DFT results

amorphous InGaZnO4, Ga atom (bonded to 5 O; 3.95 Å from the defect) at interstitial H (charge -1; as H on metal; nearest metals Zn at 1.6 Å, Ga at 1.7 Å, Zn at 3.0 Å, Zn at 3.2 Å and Ga at 3.3 Å); r2SCAN (remark: not checked against measurements; a learned potential made the glass; usually not the lowest form at this charge; without the cell's charged background, about 0.2 eV higher per unit of positive charge; with the core hole its sign may differ); initial-state Ga 1s binding-energy shift (relative to its element's mean in the defect-free film): 0.23 eV; initial-state Ga 1s binding-energy shift (relative to the same atom without the defect): 0.07 eV
amorphous In-Ga-Zn oxide (In:Ga:Zn = 1:3:2), Ga atom (bonded to 5 O; 2.44 Å from the defect) at an O vacancy (charge +2; the missing O was bonded to 3 Ga; nearest metals Ga at 1.9 Å, Ga at 1.9 Å, Ga at 2.4 Å, Zn at 2.7 Å and Zn at 3.1 Å); r2SCAN (remark: not checked against measurements; a learned potential made the glass; without the cell's charged background, about 0.2 eV higher per unit of positive charge; with the core hole its sign may differ); initial-state Ga 1s binding-energy shift (relative to its element's mean in the defect-free film): 0.36 eV; initial-state Ga 1s binding-energy shift (relative to the same atom without the defect): 0.60 eV
amorphous In-Ga oxide (In:Ga = 1:2), Ga atom (bonded to 4 O; 3.30 Å from the defect) at an O vacancy holding one H (charge +1; as H on metal; the missing O was bonded to 4 Ga; nearest metals Ga at 1.8 Å, Ga at 2.0 Å, Ga at 2.2 Å, Ga at 2.2 Å and Ga at 3.3 Å); r2SCAN (remark: not checked against measurements; a learned potential made the glass; without the cell's charged background, about 0.2 eV higher per unit of positive charge; with the core hole its sign may differ); initial-state Ga 1s binding-energy shift (relative to its element's mean in the defect-free film): -0.14 eV; initial-state Ga 1s binding-energy shift (relative to the same atom without the defect): -0.18 eV
amorphous In-Ga oxide (In:Ga = 1:1), Ga atom (bonded to 6 O; 3.76 Å from the defect) at an O vacancy (charge 0; the missing O was bonded to 4 In; nearest metals In at 1.7 Å, In at 2.1 Å, In at 2.5 Å, In at 2.6 Å and Ga at 3.8 Å); r2SCAN (remark: not checked against measurements; a learned potential made the glass; includes a lasting rearrangement of the glass; with the core hole its sign may differ); initial-state Ga 1s binding-energy shift (relative to its element's mean in the defect-free film): -0.09 eV; initial-state Ga 1s binding-energy shift (relative to the same atom without the defect): 0.07 eV
amorphous In-Ga-Zn oxide (In:Ga:Zn = 1:2:1), Ga atom (neighbours O at 1.83, 1.85 and 1.89 Å; H at 1.61 Å; nearest metal Ga at 2.98 Å; 1.61 Å from the defect) at an O vacancy holding one H (charge +1; as H on metal; the missing O was bonded to 1 In, 2 Ga and 1 Zn; nearest metals Ga at 1.8 Å, In at 2.0 Å, Ga at 2.5 Å, Zn at 2.6 Å and Ga at 3.7 Å); r2SCAN (remark: not checked against measurements; a learned potential made the glass; without the cell's charged background, about 0.2 eV higher per unit of positive charge; with the core hole its sign may differ); initial-state Ga 1s binding-energy shift (relative to its element's mean in the defect-free film): 0.12 eV; initial-state Ga 1s binding-energy shift (relative to the same atom without the defect): 0.39 eV
amorphous Ga-Zn oxide (Ga:Zn = 2:1), Ga atom (bonded to 4 O; 3.33 Å from the defect) at an O vacancy holding one H (charge -1; as H on metal; the missing O was bonded to 2 Ga and 1 Zn; nearest metals Ga at 1.3 Å, Ga at 2.0 Å, Zn at 2.1 Å, Ga at 3.1 Å and Ga at 3.3 Å); r2SCAN (remark: not checked against measurements; a learned potential made the glass; metals trap two of the electrons, and in HSE06 such forms are almost never as stable as charge +1; without the cell's charged background, about 0.2 eV higher per unit of positive charge; with the core hole its sign may differ); initial-state Ga 1s binding-energy shift (relative to its element's mean in the defect-free film): -0.20 eV; initial-state Ga 1s binding-energy shift (relative to the same atom without the defect): -0.03 eV
amorphous In-Ga-Zn oxide (In:Ga:Zn = 1:1:2), Ga atom (bonded to 4 O; to 5 O without the defect; 3.62 Å from the defect) at interstitial H (charge +1; as a hydroxyl; nearest metals Ga at 2.3 Å, Zn at 2.4 Å, Ga at 2.7 Å, Zn at 2.9 Å and Ga at 3.6 Å); r2SCAN (remark: not checked against measurements; a learned potential made the glass; without the cell's charged background, about 0.2 eV higher per unit of positive charge; with the core hole its sign may differ); initial-state Ga 1s binding-energy shift (relative to its element's mean in the defect-free film): -0.13 eV; initial-state Ga 1s binding-energy shift (relative to the same atom without the defect): 0.08 eV
amorphous indium gallium zinc oxide with an atomic ratio of In:Ga:Zn = 2:2:1, Ga atom (neighbours O at 1.80, 1.81, 1.93 and 1.99 Å; nearest metal Zn at 2.96 Å; 2.63 Å from the defect) at interstitial H (charge +1; as a hydroxyl; nearest metals In at 2.6 Å, Ga at 2.6 Å, In at 2.7 Å, Ga at 2.7 Å and Ga at 3.0 Å); r2SCAN (remark: not checked against measurements; a learned potential made the glass; without the cell's charged background, about 0.2 eV higher per unit of positive charge; with the core hole its sign may differ); initial-state Ga 1s binding-energy shift (relative to its element's mean in the defect-free film): 0.93 eV; initial-state Ga 1s binding-energy shift (relative to the same atom without the defect): 0.69 eV
a-Ga2O3, Ga atom (bonded to 4 O; 3.64 Å from the defect) at an O vacancy holding two H (charge 0; as two H on metals; the missing O was bonded to 4 Ga; nearest metals Ga at 1.8 Å, Ga at 2.1 Å, Ga at 2.2 Å, Ga at 2.3 Å and Ga at 3.2 Å); r2SCAN (remark: not checked against measurements; a learned potential made the glass; with the core hole its sign may differ); initial-state Ga 1s binding-energy shift (relative to its element's mean in the defect-free film): 0.13 eV; initial-state Ga 1s binding-energy shift (relative to the same atom without the defect): 0.02 eV
a-GaZnO (Ga:Zn = 1:2), Ga atom (bonded to 4 O; 2.53 Å from the defect) at an O vacancy (charge +2; the missing O was bonded to 1 Ga and 2 Zn; nearest metals Zn at 2.1 Å, Ga at 2.5 Å, Zn at 2.5 Å, Ga at 2.6 Å and Ga at 3.7 Å); r2SCAN (remark: not checked against measurements; a learned potential made the glass; without the cell's charged background, about 0.2 eV higher per unit of positive charge; with the core hole its sign may differ); initial-state Ga 1s binding-energy shift (relative to its element's mean in the defect-free film): 0.20 eV; initial-state Ga 1s binding-energy shift (relative to the same atom without the defect): 0.31 eV
a-InGaO (In:Ga = 1:5), Ga atom (bonded to 4 O; 3.44 Å from the defect) at an O vacancy holding one H (charge +1; as H on metal; the missing O was bonded to 1 In and 2 Ga; nearest metals Ga at 1.8 Å, In at 2.2 Å, Ga at 2.3 Å, Ga at 3.4 Å and Ga at 3.7 Å); r2SCAN (remark: not checked against measurements; a learned potential made the glass; without the cell's charged background, about 0.2 eV higher per unit of positive charge; with the core hole its sign may differ); initial-state Ga 1s binding-energy shift (relative to its element's mean in the defect-free film): 0.16 eV; initial-state Ga 1s binding-energy shift (relative to the same atom without the defect): 0.08 eV
amorphous indium gallium zinc oxide with an atomic ratio of In:Ga:Zn = 1:3:6, Ga atom (neighbours O at 1.87, 1.94 and 1.94 Å; H at 1.59 Å; nearest metal Zn at 2.81 Å; 1.59 Å from the defect) at interstitial H (charge -1; as H on metal; nearest metals Ga at 1.6 Å, Ga at 2.3 Å, Zn at 2.6 Å, Zn at 3.1 Å and Zn at 3.3 Å); r2SCAN (remark: not checked against measurements; a learned potential made the glass; usually not the lowest form at this charge; without the cell's charged background, about 0.2 eV higher per unit of positive charge; with the core hole its sign may differ); initial-state Ga 1s binding-energy shift (relative to its element's mean in the defect-free film): 0.01 eV; initial-state Ga 1s binding-energy shift (relative to the same atom without the defect): -0.06 eV
amorphous In-Ga-Zn oxide (In:Ga:Zn = 5:1:3), Ga atom (bonded to 4 O; 2.67 Å from the defect) at an O vacancy (charge +2; the missing O was bonded to 1 Ga and 2 Zn; nearest metals Zn at 2.4 Å, Zn at 2.5 Å, Ga at 2.7 Å, In at 2.9 Å and Ga at 3.4 Å); r2SCAN (remark: not checked against measurements; a learned potential made the glass; without the cell's charged background, about 0.2 eV higher per unit of positive charge; with the core hole its sign may differ); initial-state Ga 1s binding-energy shift (relative to its element's mean in the defect-free film): 0.28 eV; initial-state Ga 1s binding-energy shift (relative to the same atom without the defect): -0.02 eV
amorphous indium gallium zinc oxide with an atomic ratio of In:Ga:Zn = 1:4:1, Ga atom (bonded to 4 O; 3.97 Å from the defect) at interstitial H (charge -1; as a hydroxyl; nearest metals Ga at 2.4 Å, Ga at 2.5 Å, In at 2.6 Å, Ga at 2.7 Å and In at 2.9 Å); r2SCAN (remark: not checked against measurements; a learned potential made the glass; metals trap two of the electrons, and in HSE06 such forms are almost never as stable as charge +1; includes a lasting rearrangement of the glass; without the cell's charged background, about 0.2 eV higher per unit of positive charge; with the core hole its sign may differ); initial-state Ga 1s binding-energy shift (relative to its element's mean in the defect-free film): -0.70 eV; initial-state Ga 1s binding-energy shift (relative to the same atom without the defect): -0.59 eV